Simulation summary

According to PBEsol ΔSCF on r2SCAN+rVV10 geometries, a surface Hf atom (bonded to 6 O, and to Cl of the adsorbate; 1.6 Å below the adsorbate-free surface's top heavy atom; one of 2 alike) beside the adsorbed product of the step O-H* + TaCl5 → O-TaCl4* + HCl on hydroxylated m-HfO2(-111) with terminal and bridging OH coverages of 2.3 and 2.3 nm⁻² (θ = 0.76 nm⁻²) (remark: its lab check passed, but had no case like this; the product may have lower forms; less sure for a transition metal in a compound) has a ΔBE(Hf 4f7/2) vs. the substrate peak of 0.20 eV.